First-principles data

With r2SCAN, we obtain for CeAl$_4$C$_4$ [I4/m] a d$_{NN}$(Al–C) of 1.97 Å and a d$_{NN}$(Ce–C) of 2.74 Å. Calculations on C8H10Br2MnN4O2 [C2/c] with r2SCAN+rVV10 yield a Pugh's ratio B/G of 2.88, a longitudinal wave velocity of 3.36 km/s, a transverse elastic wave velocity v$_t$ of 1.63 km/s, a mean sound velocity v$_m$ of 1.84 km/s, a Debye characteristic temperature of 245 K and a theoretical minimum κ$_L$ of 0.74 W m-1 K-1. With r2SCAN, we obtain for Ba3Sr4Sn4 [Immm] a calculated VBM–CBM gap of 0.23 eV. Calculations on Na$_2$CeTiCl$_8$ [P2/m] with r2SCAN+U+rVV10 yield a principal EFG component V$_{zz}$ at the Na site of 0.35 ×10²¹ V/m², an asymmetry parameter of the electric field gradient at Na of 0.35, a magnitude of the Na quadrupole coupling constant of 0.888 MHz, a highest Na NQR frequency of 0.453 MHz, a principal EFG component V$_{zz}$ at the Ti site of 4.89 ×10²¹ V/m² and an asymmetry parameter of the electric field gradient at Ti of 0.13. With r2SCAN, we obtain for Ti$_6$ZnIn [Pm$\bar{3}$] an elastic modulus c$_{11}$ of 216 GPa, an elastic modulus c$_{12}$ of 54.5 GPa and an elastic modulus c$_{44}$ of 61.5 GPa. With r2SCAN+rVV10, we obtain for KAg$_2$NbSe$_4$ [Ama2] a mean atoms-in-molecules (AIM) charge on K of 0.88 e, a mean atoms-in-molecules (AIM) charge on Ag of 0.23 e, a mean atoms-in-molecules (AIM) charge on Nb of 1.62 e and a mean atoms-in-molecules (AIM) charge on Se of -0.74 e. With r2SCAN, we obtain for YBiO$_4$ [I4$_1$/a] a calculated VBM–CBM gap of 1.43 eV. Calculations on HfPd6Ge [Cmmm] with r2SCAN yield a d$_{NN}$(Pd–Ge) of 2.61 Å, a d$_{NN}$(Hf–Pd) of 2.71 Å and a smallest palladium–palladium separation d$_{min}$ of 2.76 Å.